Simulation summary

We ran DFT (PBEsol) on Cd3O8Sn2Zn [Pm, #6] (remark: doubtful: the cell and its end members may not have kept one structure) and found that its energy of mixing from Cd2SnO4 and Zn2SnO4 in the Pbam structure is 27.47 meV/atom.